Compound  Symmetry  Case  Functional  Remark  Formation energy per atom [eV/atom]  lab value
C3 Cr1 Mo1 Ta1  P3m1  -  PBEsol  -  -0.16  -
Ti5HfCN5  P3m1  -  PET-OMAD-S (machine-learned potential)  -  -1.79  -
O6 Pb2 Ti1 Zr1  P4/mmm  started as Cmmm  rSCAN  doubtful: it includes the strain energy of another functional's geometry  -2.65  -
Ag1 W1  Cmme  -  PBEsol  doubtful: it includes the strain energy of another functional's geometry  0.33  -
Ga1 In1 Sb2  F-43m  -  PBE  doubtful: it includes the strain energy of another functional's geometry  -0.12  -
Mo1 Pt1 S4  P-6m2  -  LDA  -  -0.47  -
Ge3 Se2 Sn1 Te2  Pm  -  r2SCAN+rVV10  doubtful: it includes the strain energy of another functional's geometry  -0.16  -
RuTiSi4  R-3m  -  PBE  doubtful: it includes the strain energy of another functional's geometry  -0.32  -
Ca6 Pb1 Sr1  P4/mmm  -  PBEsol  -  -0.16  -
Mg4PbP2Bi2  P4/mmm  -  r2SCAN+D3(BJ)  doubtful: it includes the strain energy of another functional's geometry  -0.25  -
La2CH  R-3m  -  SevenNet-l3i5 (machine-learned potential)  -  -0.34  -
Br2 Hf1 P2 Sn1  Pm  -  MACE-MPA-0 (machine-learned potential)  doubtful: it includes the strain energy of another functional's geometry  -0.57  -
Ni2 Th1  Fd-3m  -  LDA  -  -0.38  -
Ge2 Mg1 O6 Zn1  C2/c  -  r2SCAN  -  -2.08  -
Au1 O2 Sc1  P4/mmm  -  MACE-MPA-0 (machine-learned potential)  doubtful: it includes the strain energy of another functional's geometry  -1.49  -
C1 Cr2 N2 Nb1  P3m1  -  SevenNet-0 (machine-learned potential)  -  -0.33  -
InAlN2  P3m1  -  revPBE  -  -0.55  -
AuAg  P-6m2  -  LDA  -  -0.03  Ag0.5Au0.5 (alloy, Fm-3m): formation enthalpy = -0.95 kcal/mol (solid solution)
C6 Nb1 Si5  P3m1  -  PBEsol  -  -0.10  -
Fe3 Li4 O8 Ti1  C2/m  -  PBE+U  -  -2.26  -
Hf1 Mo4 N6 Zr1  P-3m1  -  PBE  -  -0.70  -
IrAgCu  P3m1  -  PW91  doubtful: it includes the strain energy of another functional's geometry  0.19  -
Al1 Se4 Ta1  P-6m2  -  PBE+D3(BJ)  -  -0.58  -
Bi3TiAl2O9  P4/mmm  -  LDA  doubtful: it includes the strain energy of another functional's geometry  -2.24  -
Hf1 S8 Zr3  C2/c  -  PBEsol  -  -1.51  -
Cu1 In1 Te2  R3m  -  PBE  -  -0.17  Cu1 In1 Te2 (I-42d): formation enthalpy = -107.1 kJ/mol
Co1 Cu2 Ni2  R3m  -  SevenNet-l3i5 (machine-learned potential)  -  0.02  -
HfNbN2  Cm  -  r2SCAN  -  -1.61  -
Au3NiSn4  P2/m  -  PBE  -  -0.19  -
H3 Mg1 Ti1  Cmcm  -  PBEsol  -  -0.25  -
In4 S1 Se3  P3m1  -  PBEsol+D3  -  -0.55  -
Cr1 Sb2 Zr5  I4/mcm  -  PBE  -  -0.47  -